When HfNTa2 (P4/nmm) is calculated with PET-OMAD-S (machine-learned potential), the ΔH_f is -0.9 eV per atom.
When CaS3Sn2 (P-3m1) (1.5 GPa) is calculated with LDA, the median energy of optical transitions is 3.232 eV.
We ran HSE06 on AlSnV6 (P3) and found that its N(E) within ~0.4 eV of E_F is 0.816 states/eV per atom.
We ran HSE06 on IrKO2 (P-3m1) and found that its computed band gap E_g is 3.3 eV.
When ordered Sn2CTe0.5Se0.5 (P-6m2) (9 GPa) is calculated with HSE06, the computed band gap E_g is 0.0 eV.
We ran PBEsol+DMFT on HfNb2WC3 (R3m) and found that its computed band gap E_g is 0.0 eV.
We ran r2SCAN on CaInSn (P63/mmc) (at 2 GPa) and found that its N(E) within ~0.2 eV of E_F is 0.310 states/eV per atom.
We ran PBEsol on CoFe2Nb3 (P4/mmm) and found that its atomic volume is 14 A^3/atom.
When ZrNbSnS6 (Cm) is calculated with r²SCAN+D3(BJ), the N(E) within ~0.2 eV of E_F is 0.307 states/eV per atom.
When Cu4ZnHgGe2S2Se6 (Cm) is calculated with SevenNet-l3i5+D3(BJ) (machine-learned potential), the ΔH_f is -0.3 eV per atom.
We ran r²SCAN+D4 on IGZO (R3m) (under biaxial strain of +3% in the (11-20) plane, other dimensions fixed) and found that its computed band gap E_g is 1.4 eV. In the lab, unstrained InGaZnO4 (R-3m) shows a band gap of 3.5 eV (single crystal).
When magnesium orthosilicate (C2/m) is calculated with HSE06, the electron effective mass is 0.37 mₑ.